First-principles data

BaN<sub>2</sub>Zr (P4/nmm) / DFT-PBEsol (remark: without LO-TO splitting) / highest Γ-point phonon frequency: 703 cm-1
Ge<sub>2</sub>NiPd<sub>2</sub>Pt (P-4m2) / DFT-PBEsol (remark: without LO-TO splitting) / highest Γ-point phonon frequency: 275 cm-1
IrRuW<sub>2</sub> (I4/mmm) / DFT-HSE06 (remark: without LO-TO splitting) / highest Γ-point phonon frequency: 221 cm-1
Ag3NbSe4 (P-43m) / DFT-PBEsol (remark: without LO-TO splitting) / highest Γ-point phonon frequency: 282 cm-1
CuO<sub>2</sub>Sn (P6<sub>3</sub>/mmc) / DFT-r2SCAN (remark: without LO-TO splitting) / highest Γ-point phonon frequency: 517 cm-1
HfRu<sub>3</sub>Ti<sub>2</sub> (P4/mmm) / PET-OMAD-S (machine-learned potential) (remark: without LO-TO splitting) / highest Γ-point phonon frequency: 358 cm-1
AlAs<sub>3</sub>Ga<sub>3</sub>P (P3m1), biaxially strained by -2% in the (0001) plane / GFN1-xTB (tight binding) (remark: without LO-TO splitting) / highest Γ-point phonon frequency: 351 cm-1
CdNa<sub>2</sub>SnTe<sub>4</sub> (I-4) / DFT-PBEsol (remark: without LO-TO splitting) / highest Γ-point phonon frequency: 185 cm-1